Simulation summary

PBEsol on r2SCAN+rVV10 geometries gives the short-circuited Ag/PbTiO3/Ag heterostructure (tetragonal P4mm film, all layers (001)-oriented) (film of 16 cation layers, bottom termination TiO2, top termination PbO, face-centred cubic Ag electrodes matched to the film lattice, ideal abrupt interfaces, single-domain, P directed away from the bottom interface) (remark: not checked against measurements; the electrode is strained by up to 5.0%; sensitive to the k-mesh; a band edge is near the Fermi level in r2SCAN+rVV10, so carriers may spill into the film) an out-of-plane electric field in the film (negative if it opposes the polarization) of -2.7 MV/cm.
r2SCAN molecular dynamics gives the recoil ejection of Mo from the surface of monolayer of MoS2, then modified (S replaced by O: 2.9 per nm²) (kick along the outward normal to the Mo atom, which has 4 Mo-S and 2 Mo-O bonds to the surface and lies 1.66 Å below the highest atom, 1.40 nm² cell at 0 K, one trajectory after a recoil of 19.8 eV) a rise of the Mo (at 8.64 fs) of 0.53 Å, a rise of the Mo (at 18.78 fs) of 1.06 Å, a rise of the Mo (at 28.39 fs) of 1.50 Å, a rise of the Mo (at 40.42 fs) of 2.04 Å, a rise of the Mo (at 53.16 fs) of 2.57 Å and a rise of the Mo (at 64.91 fs) of 3.00 Å.